Crystal, Space group, Functional, Formation energy [eV per atom]
rhombohedral HfCuAg3Zn, No. 160, N12, 0.14